DFT results

crystal	symmetry	case	functional	remark	result	experimental value
rhombohedral elemental bismuth(11-20) surface	R-3m	6.9-Å-thick slab	DFT-PBE	-	γ_surf 0.4 J m-2	Bi (phase not stated): mean surface energy 0.501 J/m² (509 to 518 K)
monoclinic BiSbSeTe2	Pm	-	HSE06@PBE	-	calculated energy gap 0.5 eV	-
rhombohedral AgAl(10-11) surface	R-3m	10.2-Å-thick slab	PW91	-	work function 3.8 eV	-
orthorhombic ZrTa2C3	Pmmm	neutral carbon self-interstitial (C_{i}), 24-atom cell, μ_i = μ_i(pure element)	DFT (LDA)	doubtful: it includes the strain energy of another functional's geometry	formation enthalpy 4.1 eV	-
monoclinic SnGeS3Se	C2/m	arsenic-on-sulfur substitution (As_{S}) (next to 1 Ge and 2 Sn), 1 out of 12	MACE-MPA-0 (machine-learned potential)	-	energy of substitution 1.3 eV	-
monoclinic Ge4S2TeSe	Pc	-	DFT (LDA)	-	electron band mass 0.32 m_0	-
MgZnSiO4	Imma	neutral Zn vacancy, 28-atom cell	r2SCAN+D4	-	net spin magnetisation per cell 2 μB; highest spin magnetic moment among all atomic sites 0.201 μB	-
rhombohedral Cd2GeSiO6	R3	-	SevenNet-0 (machine-learned potential)	-	elastic modulus C44 26.03 GPa; highest Γ-point phonon frequency of the simulation cell 700.7 1/cm; Poisson's ratio (Hill) 0.360; longitudinal wave velocity of the polycrystalline aggregate 5.872 km/s; shear sound speed (polycrystalline) 2.745 km/s; θ_D from the mean sound velocity 410.4 K	-